Calculated properties

Q: What does r2SCAN+rVV10 give for Os2AsP3 (Pm)?
A: The bulk modulus B0 is 216 GPa.